Computed values

compound  space group  case  theory  remark  result  observed
cubic Ta3Pd  Pm-3n  Zn(Pd) defect, 1 in 8  DFT-HSE06  -  mean density of states in a window of roughly ±0.4 eV centred on EF 0.702 states/eV per atom  -
tetragonal TaSiC2  P-4m2  C(Si)^0 defect, 32-atom cell, from the pure elements  DFT-PBEsol  -  defect formation enthalpy ΔHf 4.31 eV  -
cubic In4Sn4BiSb3  P-43m  -  HSEsol  doubtful  mean density of states in a window of roughly ±0.4 eV centred on EF 0.235 states/eV per atom  -
trigonal Sr3HfV2O9  P-3m1  Fe(V) defect, 1 in 4  DFT-PBEsol  -  substitution energy E_sub 3.69 eV  -
orthorhombic La2Ni3RhGe4  C222  Bi(Ge) defect (site 1 of 3), 1 in 12  r2SCAN+SOC  -  mean density of states in a window of roughly ±0.4 eV centred on EF 0.614 states/eV per atom  -
trigonal SiBiTe3  P-31m  -  r2SCAN+D3(BJ)  -  elastic constant C33 24.24 GPa; elastic constant C44 8.27 GPa; Poisson's ratio νH in the Hill approximation 0.267  -
monoclinic CoCu5Al4(010) slab  C2/m  7.9 Å film  DFT-PBEsol  -  magnetization M 0.06 μB per atom  -
Lu5Rh3  P63/mcm  neutral Rh-on-Lu antisite (8-fold site), 32-atom cell  DFT-r2SCAN  -  mean density of states in a window of roughly ±0.4 eV centred on EF 0.563 states/eV per atom  -
cubic silver astatide (AgAt)  F-43m  (110)-oriented surface, 9.4 Å film  optB86b-vdW  -  CBM depth below vacuum 4.24 eV  -
Co8Al  I4/mmm  (100) surface, 11.1 Å film  SevenNet-l3i5 (machine-learned potential)  -  specific surface energy 2.46 J/m^2  -
In3Ga5As8  Fmm2  Sn substituting for As (next to 4 Ga), 1 in 16  DFT-PBEsol  -  substitution energy E_sub 1.25 eV  -
monoclinic Al5PSbAs3  Cm  -  WC  -  formation enthalpy -0.42 eV atom⁻¹  -
bcc elemental chromium(311) slab  -  11.5 Å film  DFT-r2SCAN  -  specific surface energy 3.89 J/m^2  Cr (bcc, Im-3m): mean surface energy 2.32 J/m² (value for 0 K)
tetragonal Mg2GaHg5Te8  I-42m  far pair  DFT (LDA)  doubtful: it includes the strain energy of another functional's geometry  E(pair) − E(isolated defects) 0.288 eV  -
monoclinic AgInTeSe  P2_1  -  DFT-PBEsol  -  atomic volume 30.2 Å3/atom  -
orthorhombic FrHPo(010) slab  Amm2  9.4 Å film  DFT-r2SCAN  -  specific surface energy 0.17 J/m^2  -